First-principles data

1. W3Ge2Si4 [C2/m], (100) surface, 6.0 Å film: DFT (PBEsol) average nearest-neighbor distance 2.425 Å, film thickness t from the outermost nuclear positions 5.378 Å, shortest interatomic distance d_min 2.326 Å
2. In5GaTeSe5, sheet: DFT (PBEsol) average nearest-neighbor distance 2.615 Å, out-of-plane distance between the outermost atoms 5.551 Å, lattice parameter a 3.991 Å, lattice parameter b 20.75 Å, mean Se–neighbor distance (3 nearest neighbors) 2.622 Å, mean Te–neighbor distance (3 nearest neighbors) 2.748 Å
3. rhombohedral ordered Ca0.5Ba0.5S(11-20) slab [R-3m], film 8.5 angstroms in thickness: DFT (PBEsol) average nearest-neighbor distance 2.786 Å, film thickness t from the outermost nuclear positions 6.537 Å, shortest interatomic distance d_min 2.678 Å
4. monoclinic hafnium vanadium oxide (HfVO4) [P21], (100) surface plane, film 4.8 angstroms in thickness: DFT (PBEsol) average nearest-neighbor distance 1.889 Å, film thickness t from the outermost nuclear positions 4.181 Å, shortest interatomic distance d_min 1.724 Å
5. alpha-SnO [P4/nmm], sheet, 2 layers: PBE+D3(BJ) average nearest-neighbor distance 2.244 Å, out-of-plane distance between the outermost atoms 7.157 Å, average interlayer spacing 4.813 Å
6. tungsten phosphide (WP), thin film exposing the (100) face, roughly 9 Å in thickness, outermost P sites occupied by N: DFT (PBE) average nearest-neighbor distance 2.230 Å, out-of-plane distance between the outermost atoms 7.708 Å, distance from a substituted site to the nearest host atom in the film 1.941 Å
7. monoclinic gallium aluminum antimonide (GaAl2Sb3) [Cm], (010) surface plane, film 6.5 angstroms in thickness: DFT (PBEsol) average nearest-neighbor distance 2.656 Å, film thickness t from the outermost nuclear positions 4.878 Å, shortest interatomic distance d_min 2.639 Å
8. orthorhombic cobalt tungsten phosphide (CoWP) [Pnma], (001) surface plane, film 10.1 angstroms in thickness: DFT (PBE) average nearest-neighbor distance 2.264 Å, film thickness t from the outermost nuclear positions 8.876 Å, shortest interatomic distance d_min 2.172 Å
9. GeIn2Te4 [R-3m], sheet, 2 layers: r²SCAN+rVV10 average nearest-neighbor distance 2.905 Å, out-of-plane distance between the outermost atoms 23.94 Å, average interlayer spacing 13.60 Å
10. fluorite-type CoSi2(111) slab, film 12.3 angstroms in thickness: DFT (PBEsol) average nearest-neighbor distance 2.287 Å, film thickness t from the outermost nuclear positions 10.51 Å, shortest interatomic distance d_min 2.274 Å
11. RhPt [P4/mmm], (110) surface, 5.8 Å film: DFT (PBEsol) average nearest-neighbor distance 2.675 Å, film thickness t from the outermost nuclear positions 3.722 Å, shortest interatomic distance d_min 2.674 Å
12. L10 AgAu [P4/mmm]: DFT (PBE) (remark: doubtful) average nearest-neighbor distance 2.909 Å
13. cubic BSb(110) slab [F-43m], film 9.3 angstroms in thickness: DFT (PBE) average nearest-neighbor distance 2.251 Å, film thickness t from the outermost nuclear positions 7.877 Å, shortest interatomic distance d_min 2.218 Å
14. rutile GeO2(001) slab [P42/mnm], film 4.3 angstroms in thickness: DFT (PBEsol) average nearest-neighbor distance 1.800 Å, film thickness t from the outermost nuclear positions 3.219 Å, shortest interatomic distance d_min 1.784 Å
15. Y2C2IBr [Cm], sheet, 2 layers: PBE+D3(BJ) average nearest-neighbor distance 2.210 Å, out-of-plane distance between the outermost atoms 16.91 Å, average interlayer spacing 10.10 Å
16. monoclinic InSe, 2D sheet, 2 monolayers: PBE+D3(BJ) average nearest-neighbor distance 2.681 Å, out-of-plane distance between the outermost atoms 7.922 Å, average interlayer spacing 4.619 Å